Simulation summary

According to r²SCAN+rVV10, bis(N,N'-diisopropylacetamidinato)magnesium adsorbed on hydroxylated α-Al2O3(0001), with 15.3 bridging OH per nm² (molecular adsorption, coverage 0.73 nm⁻²) has a distortion energy of the surface on adsorption of 0.30 eV, an adsorbate contribution to the deformation energy of 1.43 eV, an interaction energy of the deformed adsorbate and surface of -3.30 eV and a nonlocal dispersion contribution to the adsorption energy of -1.26 eV.

According to HSE06-D3//r²SCAN+rVV10, SiMe3(NMe2) adsorbed on β-Si3N4(0001) with 6.0 NH2 and 6.0 NH per nm² (coverage 0.67 per nm², intact) (remark: not checked against measurements) has an adsorption energy, defined as E(adsorbate/surface) − E(surface) − E(free adsorbate) of -0.62 eV.